According to LDA, BaGeF₆ (space group Fm3̄m, no. 225) has an E_form of -3.30 eV/atom.